DFT results

Within vdW-DF-cx, a sheet of W2S3Se [P21/m] (2 layers) is found to have an ionization potential of 5.02 eV. The (111) surface plane of RuSr₂H₆ [#225] (slab thickness = 13.0 Å) was studied in LDA, where its ionization potential equals 3.32 eV. Within r²SCAN, the (010) surface plane of Hg₃Se₂Te [#9] (slab thickness = 20.0 Å) is found to have an ionization potential of 5.25 eV. The (11-20) surface of HgSnSe [P3m1] (10.3 Å film) was studied in r²SCAN, where its ionization potential equals 4.77 eV. Within r²SCAN, a sheet of PdSnS4 [P2/m] (2 layers) is found to have an ionization potential of 6.55 eV. The (010) surface plane of ZrSrSe₃ [#62] (slab thickness = 3.9 Å) was studied in N12, where its ionization potential equals 5.81 eV. Within SOGGA, a two-dimensional structure of CrCl₃ is found to have an ionization potential of 6.34 eV. Within HSE06, a (010) slab of ZrCaO₃ (~10 Å thick, indexed on the ordered crystal's axes) is found to have an ionization potential of 3.92 eV. The (001) surface plane of WCa₂O₅ [#5] (slab thickness = 21.5 Å) was studied in HSE06, where its ionization potential equals 6.28 eV. Within r2SCAN+D3(BJ), a two-dimensional structure of SnZrS₂Se₂ [#12] (1L nanosheet) is found to have an ionization potential of 6.53 eV. Within LDA, the (001) surface of Cs2BaI4 [C2/m] (9.3 Å film) is found to have an ionization potential of 5.57 eV. Within HSEsol, the (010) surface plane of Hg₃STe₂ [#44] (slab thickness = 20.1 Å) is found to have an ionization potential of 5.32 eV. The (001) surface plane of AlV₄Se₈ [#216] (slab thickness = 15.1 Å) was studied in HSE06 (remark: doubtful: the cells may be in different spin or electronic states, so their differences needn't come from the stated change), where its ionization potential equals 6.21 eV. Within r²SCAN, Ga_{In} (site 1 of 4) in a sheet of ordered InSe₀.₇₅S₀.₂₅ (Ga doping level: 25%) (remark: doubtful) is found to have an ionization potential of 6.23 eV. The (010) surface plane of Ag₂SiTe₃ [#36] (slab thickness = 7.6 Å) was studied in HSE06, where its ionization potential equals 5.67 eV. Within HSE06+D3, a two-dimensional structure of InClBr₂ [#1] (number of layers: 2) is found to have an ionization potential of 8.31 eV. A (001) slab of AgYS₂ (thickness ≈ 12 Å, indices referred to the ordered cell, O substituted for the outermost S) was studied in PBEsol, where its ionization potential equals 3.61 eV. Within HSE06, the (110) surface plane of Ag₃RbTe₂ [#12] (slab thickness = 4.3 Å) is found to have an ionization potential of 4.82 eV. Within r2SCAN+rVV10, the (100) surface of Rb2HOCl [P21/m] (12.5 Å film) is found to have an ionization potential of 4.36 eV. The (010) surface plane of CaSr₅O₆ [#12] (slab thickness = 16.1 Å) was studied in HSE06, where its ionization potential equals 3.82 eV. The (11-20) surface of SrPb2Te3 [P-3m1] (9.2 Å film) was studied in HLE16, where its ionization potential equals 5.63 eV. Within HSE06, the (001) surface of TlNiO3 [Pnma] (5.2 Å film) is found to have an ionization potential of 7.08 eV. Within HSE06, the (100) surface plane of ordered Cs₀.₅Rb₀.₅HCl₂ [#97] (slab thickness = 3.6 Å) is found to have an ionization potential of 7.78 eV. Within HSE06, the (11-20) surface plane of NaO [#194] (slab thickness = 7.4 Å) is found to have an ionization potential of 3.75 eV.